DFT results

H-Ge(111) surface with each top Ge atom singly terminated, etch step (*Ge)GeHCl2 + HF(g) + H2O(g) → *GeH + GeHCl2F(g) + H2O(g) (HF breaking the last Ge-Ge back bond, with H2O as the proton's relay), 1.25 nm² supercell | rev-vdW-DF2//r2SCAN+rVV10 (remark: r2SCAN+rVV10 missed its lab check on barriers; a lower path may exist) | activation barrier relative to the adsorbed reactants 1.89 eV | ETS (relative to separated reactants) 1.06 eV | Ea,rev (from adsorbed products) 1.22 eV | overall energy barrier (largest increase from any state to a subsequent one, including desorption) 1.89 eV